Within DFT (r2SCAN), O vacancy close to the In0.5Ga0.5As(110)/Al2O3 interface (0.3 Å into the amorphous Al2O3 from interface 1, the upper (110) face of In0.5Ga0.5As against Al2O3, at a site bonded to 2 Al + 1 Ga) (remark: one site in one model; shallow levels aren't counted; includes a wider rearrangement of the stack) is found to have a stable charge state for E_F from E_V to E_C in In0.5Ga0.5As of 0.00 e.